Relaxed structures from a DFT study of a Si vacancy near the interface of Al2O3 on Si(001)

They can include metastable forms and reference structures, such as a clean host or a free molecule. Learned potentials proposed many of the starting structures, and made any amorphous part.

A periodic cell (Al108H8O186Si207, charge -1, net moment 1 μB), relaxed in HSE06:
509
Lattice="10.8885 10.8885 0 -10.8885 10.8885 0 0.0498 0.3116 31.9149" pbc="T T T"
O -0.778 12.828 0.027
O 1.411 4.257 0.062
O 4.067 7.081 0.141
O 1.56 15.247 0.066
O -6.751 7.355 0.164
Si -2.946 9.138 0.393
Si 0.208 5.324 0.517
Si -5.701 6.142 0.512
Si 6.018 10.446 0.516
Si 0.337 16.276 0.53
Si -2.522 2.631 0.561
Si 5.104 5.884 0.562
Si -0.219 0.482 0.709
Si 2.521 3.217 0.729
Si 3.058 8.246 0.703
Si 7.744 8.788 0.682
Si -0.073 11.519 0.679
Si 2.669 14.194 0.711
Si -7.672 8.564 0.765
Si -4.007 7.324 1.697
Si 1.353 7.01 1.792
Si 6.82 6.966 1.841
Si 6.874 12.27 1.846
Si 1.504 18.023 1.797
Si -1.363 4.253 1.884
Si 9.484 9.744 1.928
Si -1.318 9.889 1.861
Si -4.713 11.793 1.896
Si 1.389 1.596 2.005
Si 4.045 4.372 2.026
Si 4.319 9.683 1.999
Si 1.578 12.517 1.974
Si -1.099 15.205 2.034
Si 4.204 15.392 1.96
Si -6.438 10.026 2.18
Si -2.702 5.793 3.084
Si 5.549 13.825 3.14
Si 0.04 8.427 3.152
Si -2.813 11.087 3.234
Si -5.482 13.711 3.167
Si -2.658 16.501 3.186
Si 0.045 19.243 3.19
Si -0.035 2.933 3.336
Si 2.663 5.722 3.324
Si 2.917 11.099 3.258
Si 2.736 16.625 3.3
Si 5.558 8.278 3.369
Si -5.323 8.381 3.379
Si -8.128 11.122 3.364
Si 8.196 11.079 3.373
Si 0.106 13.754 3.361
Si -4.005 4.35 4.495
Si -1.317 7.06 4.54
Si 1.445 9.743 4.539
Si -4.047 15.095 4.503
Si -9.522 9.713 4.614
Si -1.392 12.434 4.595
Si 4.212 12.503 4.604
Si -1.33 17.891 4.578
Si -1.342 1.567 4.702
Si 1.353 4.308 4.662
Si -6.762 7.035 4.656
Si 4.096 7.001 4.672
Si -3.986 9.713 4.732
Si 6.878 9.677 4.71
Si -6.807 12.505 4.7
Si 1.43 15.194 4.656
Si -5.385 5.633 5.939
Si 5.491 5.582 5.92
Si 0.035 11.072 5.906
Si 0.041 0.189 6.002
Si -2.7 2.996 5.964
Si 2.723 2.961 6.035
Si 0.005 5.696 5.971
Si -2.626 8.349 6.025
Si 8.254 8.337 6.026
Si -8.129 8.391 5.991
Si 2.757 8.4 5.98
Si -5.408 11.105 6.007
Si 5.515 11.108 5.995
Si -2.696 13.821 5.964
Si 2.81 13.822 5.976
Si 0.04 16.549 5.971
Si -1.327 4.317 7.343
Si 4.135 4.293 7.343
Si -4.031 6.981 7.332
Si 1.404 7.029 7.335
Si 6.845 6.955 7.312
Si -1.262 9.729 7.338
Si 4.123 9.746 7.336
Si 1.398 12.441 7.285
Si 6.867 12.483 7.344
Si -1.324 15.179 7.321
Si 4.161 15.175 7.327
Si 1.411 17.901 7.341
Si 1.388 1.553 7.367
Si -6.773 9.738 7.358
Si 9.594 9.723 7.367
Si -4.034 12.46 7.353
Si 0.02 2.924 8.704
Si -2.681 5.647 8.72
Si 2.781 5.658 8.688
Si -5.397 8.354 8.69
Si 0.066 8.382 8.713
Si 5.491 8.351 8.669
Si -8.136 11.079 8.722
Si -2.644 11.084 8.686
Si 2.743 11.084 8.684
Si 8.235 11.102 8.7
Si -5.407 13.821 8.7
Si 0.038 13.795 8.668
Si 5.49 13.825 8.702
Si -2.676 16.521 8.698
Si 2.79 16.525 8.681
Si 0.064 19.26 8.713
Si 1.412 4.282 10.03
Si -1.312 7.033 10.048
Si -4.007 9.711 10.034
Si 6.87 9.713 10.026
Si -6.76 12.445 10.038
Si 4.117 12.445 10.018
Si 1.412 15.156 10.016
Si -1.317 17.909 10.04
Si -1.316 1.558 10.1
Si -4.031 4.274 10.071
Si -6.743 6.984 10.066
Si 4.145 6.998 10.064
Si -9.488 9.717 10.098
Si 1.409 9.727 10.088
Si -1.306 12.44 10.078
Si -4.03 15.163 10.06
Si -2.711 2.902 11.448
Si 2.752 2.893 11.387
Si -5.349 5.65 11.443
Si 0.052 5.66 11.367
Si 5.544 5.655 11.431
Si -8.118 8.333 11.421
Si 2.773 8.344 11.419
Si -2.667 8.363 11.44
Si 8.218 8.362 11.428
Si -5.357 11.105 11.359
Si 5.517 11.104 11.35
Si -2.701 13.789 11.432
Si 2.748 13.774 11.381
Si 0.052 16.538 11.356
Si 0.035 0.181 11.477
Si 0.038 11.071 11.469
Si -1.339 4.331 12.701
Si -6.693 9.723 12.667
Si 4.194 9.726 12.672
Si -6.714 15.108 12.686
Si 4.165 15.1 12.689
Si -1.335 15.216 12.698
Si 1.413 1.556 12.808
Si -3.976 6.999 12.849
Si 1.393 6.975 12.774
Si -1.353 9.722 12.846
Si 9.527 9.716 12.844
Si -4.049 12.414 12.825
Si 1.414 12.441 12.809
Si 6.827 12.407 12.826
Si -3.975 17.889 12.844
Si 1.387 17.853 12.774
Si 2.832 5.555 14
Si 2.824 16.436 14.006
Si -0.046 2.975 14.051
Si -5.355 8.452 14.097
Si 5.535 8.451 14.098
Si -8.02 11.026 14.055
Si 2.867 11.021 14.062
Si -0.04 13.863 14.053
Si -2.604 5.6 14.223
Si 0.002 8.31 14.161
Si -5.429 13.792 14.162
Si 5.45 13.783 14.165
Si -2.6 16.491 14.218
Si -0.006 19.192 14.158
Si -2.73 11.074 14.262
Si 8.148 11.066 14.264
Si 1.452 4.216 15.345
Si -6.727 6.992 15.253
Si 4.165 6.994 15.258
Si -9.434 9.692 15.348
Si 1.46 9.69 15.365
Si 1.451 15.098 15.363
Si -1.391 1.681 15.507
Si -6.78 12.401 15.55
Si -1.38 12.572 15.51
Si -4.036 15.113 15.527
Si 6.843 15.107 15.525
Si 4.11 12.389 15.557
Si -1.276 6.967 15.67
Si -4.106 9.716 15.696
Si 6.781 9.706 15.707
Si -1.279 17.853 15.678
Si 0.47 0.624 16.38
Si 0.472 11.511 16.394
Si 2.152 2.309 16.551
Si -5.182 5.93 16.636
Si 5.709 5.927 16.64
Si 2.686 8.146 16.625
Si 2.164 13.189 16.565
Si 2.679 19.041 16.607
Si 0.527 5.818 16.747
Si 0.526 16.708 16.761
Si -2.9 8.13 17.006
Si -2.917 13.636 17.04
Si 7.952 13.624 17.037
Si -2.901 19.011 17.025
O 1.578 7.028 17.148
Si -5.278 11.349 17.069
Si 5.602 11.33 17.087
O 1.573 17.926 17.132
O -4.03 6.949 17.255
O -4.029 17.827 17.279
O -3.906 12.292 17.495
O 6.973 12.276 17.502
H 0.165 0.34 17.814
H 4.929 5.368 17.759
O -7.307 8.724 17.8
O 3.601 8.707 17.817
H 0.156 11.217 17.82
H 4.939 16.268 17.77
O 2.132 2.365 18.215
O 0.441 5.041 18.187
O 2.186 13.25 18.228
O 0.45 15.95 18.213
O -2.357 8.766 18.379
O 8.532 8.764 18.396
O -2.611 3.345 18.468
O -2.583 14.24 18.474
O -5.683 11.282 18.699
O 5.21 11.255 18.723
Al 1.044 3.616 19.254
O -9.43 10.024 19.298
O 1.481 10.033 19.285
Al -9.295 11.731 19.277
Al 1.624 11.74 19.285
Al 1.059 14.513 19.252
Al -3.855 11.777 19.392
Al 7.034 11.763 19.403
Al -7.174 8.251 19.45
Al 3.741 8.252 19.472
O 2.481 4.661 19.61
O -5.48 7.584 19.622
O 5.437 7.595 19.648
O -2.1 11.487 19.603
O 8.788 11.485 19.612
O 2.49 15.542 19.629
O 0.348 2.033 19.74
Al 1.151 6.042 19.73
O 0.35 12.932 19.68
O -2.997 5.599 19.843
O -5.487 15.597 19.818
O 5.391 15.56 19.829
Al 1.149 16.924 19.777
Al -2.245 9.629 19.925
Al 8.65 9.622 19.946
O -2.962 16.485 19.887
O 2.242 7.466 19.991
O 2.233 18.352 19.998
Al -3.272 3.756 20.139
Al -4.658 6.125 20.062
O -0.21 7.198 20.063
Al -4.621 17.025 20.082
O -0.206 18.083 20.129
Al -3.233 14.648 20.153
Al 0.856 8.767 20.343
O -3.989 10.159 20.277
O 6.913 10.152 20.31
O -4.298 13.181 20.302
O 6.569 13.161 20.311
Al -6.443 11.1 20.373
Al 4.47 11.092 20.422
Al 0.841 19.66 20.377
O 0.245 4.68 20.546
O -7.983 11.944 20.462
O 2.917 11.927 20.5
Al 3.899 4.43 20.574
Al -1.044 12.467 20.627
Al 3.895 15.28 20.604
O 0.257 15.548 20.578
Al -1.067 1.573 20.666
Al -1.79 6.63 20.66
O -6.61 9.41 20.655
O 4.297 9.398 20.703
Al -1.768 17.502 20.747
O -0.723 9.598 20.804
O -0.728 20.518 20.841
Al -4.881 8.726 20.941
Al 6.039 8.715 20.984
O -1.838 3.114 21.142
O -2.831 8.098 21.06
O -2.817 18.979 21.104
O -1.812 13.99 21.168
O -6.741 13.917 21.599
O 4.141 13.887 21.655
O -4.789 6.561 21.805
O 6.132 6.573 21.83
O -5.672 11.611 21.892
O 5.255 11.587 21.942
O 3.421 5.491 22.012
O -0.251 11.785 22.025
Al -8.044 12.783 22.026
O 6.926 14.915 22.047
O 3.401 16.343 22.03
O -0.349 0.919 22.136
Al -0.472 4.497 22.118
O 1.388 9.168 22.109
Al 2.815 12.759 22.067
Al -5.037 13.369 22.055
Al 5.864 13.353 22.077
O -3.952 14.914 22.061
O 1.357 20.045 22.128
O -1.825 5.707 22.195
Al -0.452 15.28 22.154
O 1.557 3.126 22.329
O -1.804 16.54 22.26
O 1.53 13.966 22.382
Al -0.227 10.003 22.503
Al -0.254 20.881 22.565
O -4.714 9.117 22.705
Al 4.673 6.437 22.782
O 6.256 9.116 22.755
Al 4.648 17.316 22.772
Al -2.547 3.109 22.944
Al -2.685 8.41 22.867
Al 8.186 8.409 22.928
Al -4.251 10.904 22.905
O -3.543 12.528 22.905
O 7.394 12.536 22.904
Al 2.175 4.65 22.968
O 0.727 5.625 23.019
Al 6.703 10.91 22.954
Al -2.566 13.966 22.977
Al 2.171 15.487 23
Al -3.68 5.549 23.09
Al -3.663 16.421 23.127
O 0.714 16.44 23.073
O -0.895 8.287 23.182
O -2.568 10.18 23.219
O -0.914 19.119 23.178
O -6.943 7.915 23.259
O 4.011 7.945 23.272
O 8.385 10.18 23.327
O 2.185 11.731 23.33
O -8.757 11.798 23.275
Al 0.484 1.925 23.42
O -0.795 3.236 23.39
Al 2.45 8.751 23.411
O -0.82 14.002 23.442
Al 2.381 19.582 23.437
Al 0.432 12.643 23.515
O -3.249 7.124 23.933
O -5.662 13.563 23.943
Al 0.03 6.989 23.954
O 5.315 13.578 23.991
O -5.408 16.399 24.008
O 5.481 16.413 24.001
Al -0.016 17.815 23.964
O -3.241 17.992 24.006
Al -5.962 9.151 24.247
O -0.142 10.783 24.214
O -2.919 4.33 24.282
Al 5.001 9.143 24.316
O -2.935 15.185 24.32
O -0.038 21.508 24.313
O 2.96 4.107 24.427
O -5.21 10.79 24.47
O 5.756 10.793 24.526
O 2.991 14.977 24.451
O 1.487 7.822 24.575
O 1.429 18.66 24.614
O 3.229 9.731 24.725
O -7.746 9.75 24.662
Al -6.165 15.036 24.71
Al 4.753 15.046 24.723
Al -1.755 10.423 24.789
Al 9.204 10.391 24.909
Al -8.909 11.25 25.02
Al 2.165 11.295 25.095
Al -5.936 12.246 25.051
Al 5.093 12.275 25.118
O 0.957 2.056 25.222
O -0.614 6.116 25.343
O 1.061 12.896 25.287
O -0.652 16.994 25.38
Al -2.003 5.032 25.573
Al -3.514 7.645 25.622
O -5.213 8.24 25.596
O -7.563 12.393 25.644
Al -2.022 15.887 25.613
O 5.718 8.243 25.685
O -2.344 8.995 25.655
O 3.46 12.423 25.702
Al -3.485 18.495 25.713
Al 2.271 3.096 25.83
O 8.56 8.977 25.769
Al 2.333 13.991 25.875
O -2.342 11.451 26.09
Al 2.016 8.398 26.214
O 8.606 11.445 26.217
Al 1.914 19.243 26.258
O -3.169 6.06 26.405
O 1.451 10.179 26.433
O -9.498 10.139 26.483
O -5.096 12.832 26.503
O -6.404 15.174 26.486
O 4.493 15.17 26.498
O -3.163 16.9 26.499
O 1.849 4.876 26.567
O 5.884 12.843 26.603
O 1.844 15.73 26.597
O 3.419 18.256 26.735
O -1.027 4.183 26.802
O 3.478 7.381 26.79
O -0.979 15.05 26.785
Al 0.284 5.717 26.917
Al 0.259 16.537 26.94
Al -3.57 12.212 27.031
Al 3.402 5.643 27.09
Al 3.393 16.529 27.073
O 0.799 7.488 27.171
Al 7.374 12.182 27.194
Al -5.748 8.046 27.348
Al -2.668 9.715 27.304
O 0.737 18.317 27.262
Al 8.215 9.646 27.433
Al 5.201 8.038 27.47
O -3.648 8.242 27.623
O 7.236 8.177 27.718
O -8.216 13.723 27.694
Al -6.177 13.697 27.665
O 2.754 13.729 27.749
Al 4.731 13.702 27.718
Al 0.427 10.821 27.758
Al 0.365 21.657 27.799
O -0.963 9.693 27.91
Al -1.202 13.778 27.94
Al -1.226 2.93 27.98
O -2.923 13.505 27.959
Al -3.277 6.552 28.125
O -3.883 10.842 28.072
O -0.981 20.509 28.056
O -5.26 6.493 28.197
O 7.052 10.814 28.229
O 7.954 13.482 28.186
Al -3.312 17.337 28.248
O -0.295 1.464 28.341
O 5.65 6.446 28.311
O -6.27 9.376 28.258
O -0.225 12.376 28.306
O 4.709 9.36 28.423
O -1.45 6.847 28.486
Al -0.26 8.111 28.457
Al -0.281 18.909 28.608
O 0.517 5.196 28.676
O -6.525 12.181 28.692
O 0.459 16.011 28.711
O -1.527 17.682 28.674
Al 1.898 4.145 28.836
O 4.42 12.199 28.811
O 3.308 16.134 28.85
O 3.35 5.168 28.855
O 1.817 10.894 28.933
Al -8.238 12.383 28.911
Al 1.899 15.043 28.86
Al -5.484 10.703 28.959
O -9.138 10.897 28.962
Al 2.679 12.401 28.984
O -5.256 14.531 28.956
O 5.596 14.647 28.991
Al 5.446 10.709 29.152
O -2.935 5.202 29.259
O -3.014 15.93 29.406
Al 4.996 16.286 29.415
Al -3.538 14.205 29.514
Al 7.293 14.502 29.526
Al -5.838 16.139 29.451
Al -1.079 5.385 29.594
O -1.144 14.302 29.643
O -0.996 3.487 29.658
Al -1.14 16.169 29.691
O 0.558 8.572 29.845
O 1.634 2.661 29.88
O 1.633 13.577 29.901
O 0.588 19.436 29.956
Al -0.05 2.058 30.179
Al -0.062 12.997 30.286
Al -9.508 9.944 30.431
Al 1.391 9.916 30.39
O -5.183 10.824 30.661
O -3.562 12.911 30.705
O 5.741 10.91 30.857
O 5.488 16.614 31.011
O -0.618 5.998 31.143
H -2.322 8.752 31.115
O -10.545 11.318 31.06
O 0.427 11.271 31.058
O -5.405 16.333 31.094
H 8.243 8.745 31.218
O 7.537 14.094 31.167
O -0.572 16.835 31.19
O 2.663 9.56 31.45
O -8.234 9.809 31.532
Si -4.099 11.619 31.542
H 3.492 13.878 31.516
H -7.512 13.784 31.567
O -1.101 2.038 31.907
